Simulation summary

Task: estimate the r2SCAN+D3(BJ) result for Al2S2ClBr (Cm) (+2.4% biaxial strain in the (010) plane, other dimensions held).
Answer: strain energy 2.389 meV atom⁻¹ and average in-plane normal stress (+ tensile, − compressive) 0.576 GPa

Q: What does PBEsol give for Ba2SrAs2 (P-3m1) (biaxial ε∥ = +0.75%, (0001) plane)?
A: The strain energy is 0.802 meV atom⁻¹ and the average in-plane normal stress (+ tensile, − compressive) is 0.490 GPa.